Na₂BaMnV₂O₈ (P3̄) by r2SCAN meta-GGA → crystal density 4.10 g/cm^3, signed distance to the hull of all other phases (positive above) -25 meV/atom, atomisation energy per atom 5.46 eV atom⁻¹